Simulation summary

W (Im-3m), ordered alloy with Ta on 1 of 16 W sites, neutral W15Ta cell of symmetry Pm-3m, in tension along [100], other stresses relaxed by DFT-r2SCAN => lateral strain ε_lat normal to the plane containing the load axis and [010] at 15% longitudinal tensile strain -4.3 %, lateral strain ε_lat normal to the plane containing the load axis and [010] at 17.5% longitudinal tensile strain -5.2 %, lateral strain ε_lat normal to the plane containing the load axis and [010] at 18.8% longitudinal tensile strain -5.6 %, lateral strain ε_lat normal to the plane containing the load axis and [010] at 20% longitudinal tensile strain -6.1 %
GeTe (R3m), polar rhombohedral structure, in compression along [2-1-10], other stresses relaxed by DFT-r2SCAN (remark: past the first instability in r2SCAN) => transverse strain ε_[01-10] under an applied compressive strain of 14% 9.1 %, transverse strain ε_[01-10] under an applied compressive strain of 16% 10.1 %, transverse strain ε_[01-10] under an applied compressive strain of 18% 10.6 %, transverse strain ε_[01-10] under an applied compressive strain of 19% 10.2 %, transverse strain ε_[01-10] under an applied compressive strain of 19.5% 10.1 %, transverse strain ε_[01-10] under an applied compressive strain of 20% 9.9 %
SiO2 (No. 136), rutile-type, [110] uniaxial tension, all other stress components relaxed by DFT-r2SCAN (remark: past the first instability in r2SCAN) => lateral strain in the [001] direction at 20% elongation -3.8 %
ZnS (No. 186), WZ, [2-1-10] tension, other σij = 0 by DFT-r2SCAN => lateral strain ε_lat normal to the plane containing the load axis and [0001] at 30% longitudinal tensile strain -14.4 %, lateral strain ε_lat normal to the plane containing the load axis and [0001] at 32.5% longitudinal tensile strain -16.3 %